Crystal  Symmetry  Case  Functional  Remark  Result
Na2Ga2GeSe6  Fdd2  Al substituting for Ge, 1 in 4  r2SCAN meta-GGA  doubtful: the moment doesn't fit the electron count, so bands are partly filled on this k-mesh  net spin magnetic moment per cell 0.777 Bohr magnetons; maximum site-projected spin moment 0.111 Bohr magnetons
(100)-oriented ErIr2Si2 surface  I4/mmm  4.0 Å thin film  DFT (PBEsol)  -  net spin moment 0.50 Bohr magnetons per atom
Ga2Al3P5  R3m  -  HSE06 hybrid DFT  -  theoretical E_gap 2.21 eV
Ti12AgZn3  P4/mmm  gallium-for-zinc substitution (site 1 of 2), 1 out of 6  r2SCAN meta-GGA  -  a-axis length 4.015 angstrom; unit cell dimension c 16.14 angstrom; doped-site bond distance d_avg, averaged over the 12 nearest neighbours 2.829 angstrom; relative change in volume per atom 0.011 %
Sc12TiIn3  P4/mmm  neutral Sc-on-In antisite (site 2 of 2), 32-atom cell, from the pure elements  r2SCAN+rVV10  -  energy of formation 1.91 eV
Ga3NPSb  P3m1  -  DFT-LDA  doubtful: it includes the strain energy of another functional's geometry  ΔEf -0.06 eV/atom
KScSe2  P-3m1  (11-20) surface, 13.7 Å film  DFT-LDA  -  IP 4.52 eV
TiVAl2  -  film, in (100) orientation,, approximately 8 Å in thickness, {110}-oriented in the parent tetragonal frame, gallium in place of the outermost aluminum  DFT (PBEsol)  -  theoretical E_gap 0.00 eV
(110)-oriented La2RhSn4 surface  Amm2  8.1 Å thin film  HSE12s  -  theoretical E_gap 0.00 eV
Mg2Ge3O8  C2/m  -  BLYP  -  effective mass of electrons 0.35 m_0
(001)-oriented Pb5Sn2Se7 surface  C2/m  9.5 Å thin film  HSE06 hybrid DFT  -  theoretical E_gap 0.95 eV
La6Zn17GaIn6  C2  -  HSE12  -  electronic DOS in a window of about ±0.4 eV centered on the Fermi energy 0.317 states/eV per atom
Ta4CS5  C2/m  -  PET-OMAD-S (machine-learned potential)  -  volume 16.5 Å³ per atom
VRuAg2  P4/nmm  -  DFT (PBEsol)  -  electronic DOS in a window of about ±0.4 eV centered on the Fermi energy 0.523 states/eV per atom
infinite-layer SrCuO2  -  lanthanum-for-strontium substitution, 1 out of 8  DFT (PBEsol)  -  electronic DOS in a window of about ±0.4 eV centered on the Fermi energy 0.170 states/eV per atom
(010)-oriented Ge6TeSe5 surface  Cm  11.9 Å thin film  LAK  -  electron affinity χ 4.03 eV
(11-20)-oriented SrNi2F6 surface  P-31m  7.8 Å thin film  HSE06 hybrid DFT  -  maximum site-projected spin moment 1.796 Bohr magnetons
SnSi15  Pmm2  arsenic-for-silicon substitution (site 2 of 11), 1 out of 30  r2SCAN meta-GGA  -  a-axis length 3.919 angstrom; b-axis lattice constant 7.815 angstrom; doped-site bond distance d_avg, averaged over the 4 nearest neighbours 2.442 angstrom; relative change in volume per atom 0.069 %
Mg3S2Se  Immm  (100) surface, 7.4 Å film  r2SCAN meta-GGA  -  IP 5.41 eV
LaAg4Al2  I4/mmm  -  r2SCAN meta-GGA  -  volume 19.3 Å³ per atom
RhAuIn4  -  film, in (101) orientation,, ~7 Å thick ({111} of the parent cubic lattice), outermost In replaced by Al  r2SCAN meta-GGA  doubtful  electronic DOS in a window of about ±0.2 eV centered on the Fermi energy 0.568 states/eV per atom
WCr5  C2/m  -  r2SCAN meta-GGA  -  volume 12.2 Å³ per atom
MgSc3In2  P-3m1  -  PET-OMAD-S (machine-learned potential)  -  elastic tensor component C44 24.50 GPa; Poisson's ratio (Hill) 0.313; polycrystalline longitudinal sound velocity 4.461 km s⁻¹; transverse acoustic velocity vT in polycrystalline form 2.329 km s⁻¹; Debye temperature from elastic wave velocities 278.2 K
UB2C  Pmma  (001) surface, 4.1 Å film  DFT (PBEsol)  -  WF 4.56 eV
Ba8Pd3Cu  R-3m  lithium-for-palladium substitution, 1 out of 6  SOGGA  -  electronic DOS in a window of about ±0.4 eV centered on the Fermi energy 0.877 states/eV per atom
(110)-oriented Cu2HgSiSe2Te2 surface  Fmm2  14.8 Å thin film  DFT-LDA  doubtful: it includes the strain energy of another functional's geometry  surface energy γ 0.74 J m⁻²
TaPd3  -  film, in (10-10) orientation,, thickness ≈ 14 Å, indexed as {10-10} in the underlying hexagonal cell, Pt substituted for the outermost Pd  DFT (PBEsol)  -  electronic DOS in a window of about ±0.2 eV centered on the Fermi energy 0.578 states/eV per atom
Cd3ZnS2Se2  Amm2  neutral Cd vacancy (next to 4 S and 2 Se), 32-atom cell, from the pure elements  DFT (PBEsol)  -  energy of formation 2.59 eV
Sr3SnGe2F18  Immm  -  HSE06 hybrid DFT  -  average distance from Ge to its 6 nearest neighbors 1.804 angstrom
(101)-oriented Sc3PtNi2 surface  P4/mmm  12.0 Å thin film  HISS  -  WF 3.35 eV
(100)-oriented SrAuP surface  I4_1md  4.3 Å thin film  r2SCAN meta-GGA  -  IP 2.03 eV
(110)-oriented Mo4Rh5Zn surface  P4/mmm  5.8 Å thin film  HSEsol  -  WF 4.64 eV